[r2SCAN] In3Al2Sb5 (I-4m2), neutral V_Sb center (next to 2 Al and 2 In), 30-atom cell, chemical potentials of the pure elements: ΔEf = 3.10 eV
[r2SCAN] SrPdF6 (R-3), neutral Pd interstitial, 32-atom cell, from the pure elements: ΔEf = 1.20 eV
[SevenNet-l3i5 (machine-learned potential)] KNaS (P4/nmm), neutral V_K center, 24-atom cell, chemical potentials of the pure elements: ΔEf = 2.04 eV
[WC] Mg4RhCu3 (P4/mmm), neutral H interstitial, 32-atom cell, from the pure elements (remark: doubtful: it includes the strain energy of another functional's geometry): ΔEf = -0.28 eV
[optB88-vdW] Si4C3Ge (Pm), neutral C_Si center (next to 3 C and 1 Ge), 32-atom cell, chemical potentials of the pure elements (remark: doubtful: it includes the strain energy of another functional's geometry): ΔEf = 1.96 eV
[SevenNet-0 (machine-learned potential)] Sr3Rh2Cu (R-3c), neutral Rh interstitial, 24-atom cell, from the pure elements: ΔEf = 0.50 eV
[r2SCAN+SOC] Li2MgGeTe4 (I-4), neutral Cu_i center, 32-atom cell, chemical potentials of the pure elements (remark: doubtful: it includes the strain energy of another functional's geometry): ΔEf = 1.14 eV
[PET-OMat-S (machine-learned potential)] Pd6Au2Ag (C2/m), neutral V_Ag center, 36-atom cell, chemical potentials of the pure elements: ΔEf = 1.27 eV